Calculated properties

| Compound | System | Functional | Average Z*_Born(P) for directions perpendicular to c [e] | Mean Z*33 of P (3 ∥ c) [e] |
|---|---|---|---|---|
| wurtzite Al0.67Sc0.33N with 8.33% of the anions replaced by P | fully relaxed, single Al32Sc16P4N44 SQS | r2SCAN+rVV10 | -2.14 | -2.98 |